First-principles data

SOGGA run on Ni3AuO [Pm-3m], Cl substituting for O, 1 in 7 (remark: doubtful: it includes the strain energy of another functional's geometry) finished: substitutional energy = 2.73 eV
DFT-PBEsol run on nickel aluminum germanide (Ni₉AlGe₂) [#123], neutral aluminum monovacancy, 48-site supercell finished: electronic DOS in a window of about ±0.4 eV centered on the Fermi energy = 0.940 states/eV per atom, spin polarization near the Fermi level = -18.79 %, total spin magnetic moment of the cell = 6.045 μB, highest spin magnetic moment among all atomic sites = 0.330 μB
DFT-r2SCAN run on Y3NbRu4 [P4/mmm] finished: volume = 18.5 Å³ per atom
DFT-PBEsol run on WMo₃Ge₅Si₃ [#99], neutral tungsten monovacancy, 48-atom simulation cell, with respect to the elemental phases finished: ΔE_f = 2.79 eV
r2SCAN+SOC run on rubidium lithium fluoride (RbLi₂F₃) [#71], (1 0 0) surface, thickness t = 3.8 Å finished: E_vac − E_VBM = 7.25 eV
DFT-PBEsol run on V-Mn-Al compound VMn₂Al₅ [#139] finished: polycrystalline transverse sound velocity = 4.510 km/s, Θ_D (elastic) = 622.7 K
OFR2 run on Sr-Pd-Au-Ga compound SrPdAuGa₂ [#67], neutral palladium monovacancy, 30-atom simulation cell, with respect to the elemental phases (remark: doubtful: it includes the strain energy of another functional's geometry) finished: ΔE_f = 1.51 eV
RS-DDH run on Sr₂SbSnP [#2], substitutional cadmium on the antimony site, 1 of 6 replaced finished: calculated largest E_g near the Fermi energy = 0.436 eV, calculated HOMO-LUMO gap = 0.436 eV, total spin magnetic moment of the cell = 1 μB